When monoclinic P21/c ZrO2 co-doped with Si (6.25%) and Sn (6.25%) on the cation sublattice (0 GPa, Zr28Si2Sn2O64 quasirandom supercell, single configuration) is calculated with LDA (remark: a more distorted form of the stress-free monoclinic phase is lower), the mean static relative permittivity at constant strain is 19.5, the lowest principal static dielectric constant at constant strain is 16.6, the intermediate principal static dielectric constant at constant strain is 19.3 and the ε_max^S (static, largest principal value) is 22.8.

When polar orthorhombic (Pca2_1) ZrO2, Ce on 6.25% of cation sites, dopants filling adjacent cation planes in turn, planes normal to the polar phase's c axis (Zr30Ce2O64 periodic cell, no epitaxial constraint, relaxed lattice) is calculated with HSE06, the mean static relative permittivity at constant strain is 26.3, the static relative permittivity εr along the long axis a at constant strain is 21.8, the static dielectric constant along b at fixed strain is 27.9 and the clamped static relative permittivity along the polar axis c is 29.2.

We ran r2SCAN on Hf0.5Zr0.5O2:Mg (3.12 cat%) in the monoclinic P21/c phase with compensating V_O on 1.56% of sites (epitaxial constraint: polar phase (111), biaxial strain -1%, orientation of lowest energy for this phase, 1 SQS, Zr16Hf15MgO63) (remark: not checked against measurements; the monoclinic phase is strongly distorted) and found that its mean static relative permittivity at constant strain is 23.3, its clamped static ε⊥, with the long axis at approx. 55° and the twofold axis at approx. 55° to the film normal and the normal within its acute angle is 21.2, its average high-frequency dielectric constant ε∞ is 4.63, its lowest principal static dielectric constant at constant strain is 16.2, its intermediate principal static dielectric constant at constant strain is 22.3 and its ε_max^S (static, largest principal value) is 31.5.

When tetragonal (P42/nmc) ZrO2 co-doped with 6.25 at.% Al and 6.25 at.% Ta (cation basis) (epitaxial constraint: polar phase (001), biaxial strain 0%, orientation of lowest energy for this phase, 1 SQS, Zr28Al2Ta2O64) is calculated with r2SCAN (remark: the same calculation in r2SCAN+rVV10 missed its lab check; the tetragonal cell is distorted, and is tetragonal only on average), the mean static relative permittivity at constant strain is 38.3, the static ε^S33 in the film frame, with the fourfold axis in the film plane is 47.9, the lowest principal static dielectric constant at constant strain is 18.4, the intermediate principal static dielectric constant at constant strain is 44.4 and the ε_max^S (static, largest principal value) is 52.0.

When a rutile-based superlattice of TiO2 and SnO2 layered parallel to the (100) plane (3 and 3 cation planes in turn, stress-free, space group P2, the ideal rutile cell's axes, single domain at 0 K and fixed strain) is calculated with PBEsol (remark: the same calculation in r2SCAN+rVV10 missed its lab check; the cell is polar, so this may be a frozen ferroelectric's response; undoped rutile TiO2 comes out much too soft), the isotropic average of the static dielectric tensor is 30.6, the static k value (out of plane) is 21.9, the static k-value in the a direction is 21.9, the static permittivity in the b direction is 36.9 and the c-axis static dielectric constant is 32.8.

When HfO2:Cd (3.12 cat%) in the monoclinic P21/c phase with compensating V_O on 1.56% of sites (0 GPa, Hf31CdO63 quasirandom supercell, single configuration) is calculated with LDA, the mean static relative permittivity at constant strain is 17.3, the lowest principal static dielectric constant at constant strain is 14.3, the intermediate principal static dielectric constant at constant strain is 18.1 and the ε_max^S (static, largest principal value) is 19.5.

We ran LDA on polar orthorhombic (Pca21) Hf0.5Zr0.5O2 with Ge on 6.25% of the cation sites ((001) film at 0% biaxial strain, one quasi-random Hf15Zr15Ge2O64 cell) (remark: not checked against measurements) and found that its mean static relative permittivity at constant strain is 23.6, its static relative permittivity εr along the film normal at constant strain is 25.3, its average high-frequency dielectric constant ε∞ is 5.29, its static relative permittivity εr along the long axis a at constant strain is 19.5, its static dielectric constant along b at fixed strain is 25.8 and its clamped static relative permittivity along the polar axis c is 25.3.

When anatase TiO2:La,F (1 La replacing Ti, 1 F replacing O, 16-formula-unit cell) (lowest arrangement found, stress-free, space group Pm, the ideal anatase cell's axes a ≤ b, single domain at 0 K and fixed strain) is calculated with PBEsol (remark: the same calculation in r2SCAN+rVV10 missed its lab check; the cell is polar, so this may be a frozen ferroelectric's response), the isotropic average of the static dielectric tensor is 45.9, the static k-value in the a direction is 56.4, the static permittivity in the b direction is 54.0 and the c-axis static dielectric constant is 27.3.